Simulation summary

Within B2GP-PLYP-D3(BJ)//ωB97X-D3(BJ), the gas-phase dissociative ionization e⁻ + Zr(MeCp)2 → Zr(MeCp) + MeCp⁺ + 2 e⁻ (remark: not checked against measurements; a ground state's spin is unsure; an electronic state is unsure) is found to have a thermochemical threshold energy at 0 K of 13.06 eV.
Within DD-PBE0 on HSE06 geometries, the complex formed by a nitrogen substitutional on oxygen and a phosphorus substitutional on silicon in alpha-quartz silicon dioxide (#154) (charge -1, spin 1/2, about C1 symmetry, nucleus: P with 1 N at 1.56 Å and 3 O at 1.65 to 1.79 Å, part of the defect and with the most spin) (remark: this charge is never the stable one; the isotropic part lacks core polarization) is found to have an isotropic ³¹P hyperfine coupling a of 2919 MHz and an axial ³¹P hyperfine coupling b (A∥ = a + 2b) of 147 MHz.
Within harmonic transition-state theory on rev-vdW-DF2, the surface reaction cyclo[C(CF3)CHC(CF3)OSiHO](ads) → cyclo[C(CF3)CHC(CF3)OSiO](ads) + H(ads) on Ir(211) (remark: this method missed its lab check on barriers; the saddle is mainly another motion than the bond's breaking) is found to have a log10 of the forward rate constant in s⁻¹ (200 °C) of 9.4, a log10 of the forward rate constant in s⁻¹ (300 °C) of 10.0, a log10 of the forward rate constant in s⁻¹ (400 °C) of 10.5 and a log10 of the backward rate constant in s⁻¹ (300 °C, per site at unit coverages) of 3.1.
Within r²SCAN+rVV10, one Fe adatom on free-standing monolayer h-BN carrying a single Stone-Wales defect (where it lands from above) (remark: this method missed its lab check; the atom heals the defect) is found to have a height above the sheet's mid-plane of 1.87 Å.
Within DFT (r2SCAN), wurtzite AlN with In on 4.17% of the cation sites (stress-free, one quasi-random Al46In2N48 cell) (remark: the same calculation in r2SCAN+rVV10 missed its lab check) is found to have an electromechanical coupling kt² of 6.1 %.
A Zn atom (bonded to 4 O; 3.63 Å from the defect) at interstitial H (charge -1; as a hydroxyl; nearest metals Zn at 2.3 Å, Zn at 2.4 Å, In at 2.5 Å, Ga at 2.6 Å and Ga at 2.8 Å) in amorphous oxide with a metal composition of In:Ga:Zn = 1:1:2 was studied in LAK on r²SCAN geometries (remark: such values missed their lab check; a learned potential made the glass; it may ionize in a larger cell; metals trap two of the electrons, and in HSE06 such forms are almost never as stable as charge +1; the sign means little, as η is near 1), where its quadrupole coupling C_Q of ⁶⁷Zn equals -35.2 MHz.
An O atom (bonded to 3 In and 1 Zn; 3.49 Å from the defect) (the lower in coupling of 2 such) at an O vacancy (charge 0; the missing O was bonded to 1 In and 3 Zn; nearest metals Zn at 1.5 Å, Zn at 1.7 Å, Zn at 1.7 Å, Zn at 2.7 Å and In at 3.0 Å) in amorphous In-Zn oxide (In:Zn = 1:1) was studied in DFT (r2SCAN) (remark: such values missed their lab check; a learned potential made the glass; it may ionize in a larger cell; includes a lasting rearrangement of the glass), where its quadrupole coupling C_Q of ¹⁷O equals -2.08 MHz and its field-gradient asymmetry η equals 0.44.
Gd,Ti-codoped t-ZrO2 (P42/nmc) with 12.5% Gd and 6.25% Ti on the cation sublattice and 3.12% of O sites vacant for charge compensation (stress-free, one quasi-random Zr26Gd4Ti2O62 cell) was studied in DFT (LDA) (remark: not checked against measurements), where its shortest edge of the pseudocubic cell equals 5.053 Å, its middle edge of the pseudocubic cell equals 5.083 Å and its longest edge of the pseudocubic cell equals 5.088 Å.
An antimony substitutional on lanthanum in hexagonal lanthanum(III) oxide (#164) (charge +2, on the O site with 4 La at 2.37 to 2.45 Å) was studied in DFT (r2SCAN), where its Bader charge of O (one atom 1.6 Å from the defect's centre) equals -1.34 e, its Bader charge of O (mean over 3 atoms 2.1 Å from the defect's centre) equals -1.34 e, its Bader charge of La (mean over 3 atoms 2.6 Å from the defect's centre) equals 2.10 e, its Bader charge of O (mean over 3 atoms 3.7 Å from the defect's centre) equals -1.37 e, its Bader charge of O (mean over 3 atoms 3.8 Å from the defect's centre) equals -1.41 e and its Bader charge of La (one atom 4.2 Å from the defect's centre) equals 2.10 e.
the lithium–yttrium neutral-atom pair in isolation (lowest electronic state found, relative to the separate atoms) was studied in scalar-relativistic CCSD(T) (remark: not checked against measurements; less sure, as one determinant describes the pair poorly), where its interaction energy (1.3 Å apart) equals 10.26 eV, its interaction energy (1.4 Å apart) equals 7.083 eV, its interaction energy (1.5 Å apart) equals 4.982 eV and its interaction energy (1.6 Å apart) equals 3.571 eV.
an isolated pair of neutral S and Ti atoms (lowest electronic state found, head-on collision, by centre-of-mass energy) was studied in scalar-relativistic Hartree-Fock (remark: not checked against measurements), where its distance of closest approach (at 1 eV) equals 1.693 Å, its distance of closest approach (at 3 eV) equals 1.634 Å, its distance of closest approach (at 10 eV) equals 1.470 Å, its distance of closest approach (at 30 eV) equals 1.224 Å, its distance of closest approach (at 100 eV) equals 0.937 Å and its distance of closest approach (at 300 eV) equals 0.703 Å.
Within HSE06 on r²SCAN geometries, an Ru atom inserted into amorphous HfSiO4 (charge 0, mean over cells' lowest sites) (remark: not checked against measurements; a learned potential made the glass) is found to have a solution energy (against a free Ru atom) of -1.97 eV.